Calculated properties

ZnNi3Ti2(10-11) surface (P-3m1, trigonal) by r2SCAN → surface energy 2.16 J/m2
face-centered cubic gold(331) surface by r2SCAN → surface energy 1.00 J/m2 [experiment: Au (Fm-3m): mean surface energy = 1.39 J/m² (polycrystal)]
magnesium diselenite(111) surface (Pbcn, orthorhombic) by r2SCAN → surface energy 0.38 J/m2
Bi3TiNd(110) surface (Pbcm, orthorhombic) by r²SCAN+rVV10 → surface energy 0.82 J/m2
Sn2Fe3(02-21) surface (R-3m, rhombohedral) by PBEsol → surface energy 1.51 J/m2
Cu2AgSbTe4(116) surface (I-4, tetragonal) by r²SCAN+rVV10 → surface energy 0.44 J/m2
AgLi2Sb(100) surface (F-43m, cubic) by r2SCAN → surface energy 0.69 J/m2
spinel Rh2MnO4(331) surface by r²SCAN+U → surface energy 1.80 J/m2
Sn3Ti10Sb3(0001) surface (P-62m, hexagonal) by PBEsol → surface energy 1.48 J/m2
Cd3MgTe4(100) surface (Amm2, orthorhombic) by r2SCAN → surface energy 0.30 J/m2
FeMnLiO4(110) surface (Imma, orthorhombic) by r²SCAN+U → surface energy 1.10 J/m2
V5Ti(120) surface (P-1, triclinic) by PBEsol → surface energy 2.55 J/m2
Al2AsP (P-4m2), (112) surface by r2SCAN → surface energy 0.94 J/m2
Pd2LaGeSb(112) surface (P4/nmm, tetragonal) by r2SCAN → surface energy 0.98 J/m2
YLa3O6(21-31) surface (R-3, rhombohedral) by r2SCAN → surface energy 1.04 J/m2
yttrium platinum antimonide(100) surface (F-43m, cubic) by PBEsol (remark: may be polar) → surface energy 1.38 J/m2
AlHo4S2(130) surface (Cmcm, orthorhombic) by r²SCAN+rVV10 → surface energy 1.11 J/m2
CaY2O4 (Fd-3m), (311) surface by r2SCAN → surface energy 1.37 J/m2
MoVHf(112) surface (Imma, orthorhombic) by r2SCAN → surface energy 2.68 J/m2
Mn3Fe3Ga2 (Pmmm), (100) surface by r2SCAN → surface energy 1.86 J/m2
dicalcium ruthenate(010) surface (P21/c, monoclinic) by r2SCAN → surface energy 1.13 J/m2
Mg5Li3GeSb3(10-17) surface (R3m, rhombohedral) by r2SCAN → surface energy 0.56 J/m2
Y2BC2(110) surface (I4/mmm, tetragonal) by r2SCAN → surface energy 1.20 J/m2
Al2MgGeN4(210) surface (Pmn21, orthorhombic) by r2SCAN → surface energy 2.15 J/m2